{"compound": "bcc Mo Σ3 (112)[1-10] symmetric tilt grain boundary containing Hf solute", "system": "solute on the most highly compressed Mo site, 0.73 nm² of boundary per solute atom", "method": "r2SCAN meta-GGA", "remark": "this method missed its lab check", "solute binding energy relative to a substitutional site in bulk Mo, negative if bound [eV]": 0.14}